Computed values

stannite InZn<sub>2</sub>CuS<sub>4</sub>
functional: r2SCAN + spin-orbit coupling
remark: The undoped crystal's own electrons and holes change the coefficient by 10 μV/K or more up to 10¹⁸ per cm³ at 900 K, and the second set's often at heavier doping and lower temperature too. Those values hang on the gap, and on giving electrons and holes the same relaxation time. r2SCAN usually makes a gap too narrow. HSE06 gives these bands a gap of 2.04 eV
intrinsic charge-carrier density (n<sub>i</sub>, 900 K): 4.4e+16 per cm³

half-Heusler AlLiSi, conduction electrons
functional: HSE06 + spin-orbit coupling
thermoelectric power (TEP) at 900 K with doping of 1e+18 per cubic centimetre: -5 μV/K
thermoelectric power (TEP) at 900 K with doping of 1e+19 per cubic centimetre: -246 μV/K
thermoelectric power (TEP) at 900 K with doping of 1e+20 per cubic centimetre: -194 μV/K
thermoelectric power (TEP) at 900 K with doping of 1e+21 per cubic centimetre: -77 μV/K

AlInS<sub>3</sub> (Cmc2<sub>1</sub>)
functional: DFT-HSE06
ion-clamped dielectric constant: 5.29
n: 2.30
optical anisotropy Δn: 0.228
below-bandgap Fresnel reflectance: 0.155
electronic polarisability: 15.6 Å³ per formula unit

Se<sub>2</sub>S (P2<sub>1</sub>), p-type transport
functional: HSE06 + spin-orbit coupling
thermoelectric power (TEP) at 300 K with doping of 1e+18 per cubic centimetre: 494 μV/K
thermoelectric power (TEP) at 300 K with doping of 1e+19 per cubic centimetre: 299 μV/K
thermoelectric power (TEP) at 300 K with doping of 1e+20 per cubic centimetre: 128 μV/K
thermoelectric power (TEP) at 300 K with doping of 1e+21 per cubic centimetre: 53 μV/K